| Formula | Symmetry | System | Functional | Remark | Result |
|---|---|---|---|---|---|
| B2 CoAl | - | point defect V$_\text{Co}^{0}$, 32-atom supercell | PBE | - | density of states within about 0.4 eV of the Fermi level 0.444 states/eV per atom |
| MgZn2S3 | Cc | (010) surface, 17.2 Å film | LDA | - | ionization energy 6.21 eV |
| TiMo | Cmmm, #65 | (100)-oriented surface, 11.1 Å thin film | r2SCAN | - | density of states within about 0.2 eV of the Fermi level 1.272 states/eV per atom |
| BaCl$_{2}$ | P$\bar{6}$2m, #189 | (10$\bar{1}$0)-oriented surface, 13.8 Å thin film | r2SCAN | - | calculated smallest direct gap 5.296 eV |
| Ni$_{3}$Al$_{4}$ | C2/m, #12 | (001)-oriented surface, 4.6 Å thin film | PBE | - | calculated band gap 0.00 eV |
| In$_{2}$Al$_{2}$As$_{3}$Sb | Amm2, #38 | - | r2SCAN | - | highest zone-centre vibration of the computed cell 344.1 cm⁻¹ |
| Fe$_{3}$Co$_{2}$Al | P4/mmm, #123 | - | MACE-MPA-0 (machine-learned potential) | - | volume 11.9 Å³ per atom |
| HfTiGe2Si2 | C2 | (100) surface, 4.3 Å film | LDA | doubtful: it includes the strain energy of another functional's geometry | surface energy 1.66 J/m² |
| ZrBr$_{3}$ | P6$_{3}$/mcm, #193 | point defect I$_\text{Br}$, 16.7% I-doped | PBE+D3(BJ) | - | lattice constant a 6.878 Å; lattice constant c 6.222 Å; mean distance from the doped site to its 2 nearest neighbours 2.882 Å; change in volume per atom 4.483 % |
| ZrTi$_{2}$C$_{3}$ | Immm, #71 | - | PBE | - | formation energy -0.83 eV per atom |
| matlockite-type BaFBr | P4/nmm, #129 | point defect V$_\text{Ba}^{0}$, 24-atom supercell | PBEsol | - | mean outward shift of the defect site's first shell of neighbours 0.255 Å; largest shift of a host atom 0.256 Å |
| ZrSSe | C2/m, #12 | - | PET-OMAD-S+D3(BJ) (machine-learned potential) | - | volume 21.6 Å³ per atom |